Q: What does PBEsol give for the InBiO2(10-10) surface (#194) (8.7 Å film) (remark: doubtful)?
A: The mean density of states in a window of roughly ±0.2 eV centred on E_F is 0.194 states/eV per atom.

Q: What does r²SCAN give for the (110) surface of MgTi2Nb (P4/mmm) (11.7 Å film)?
A: The mean density of states in a window of roughly ±0.2 eV centred on E_F is 1.308 states/eV per atom.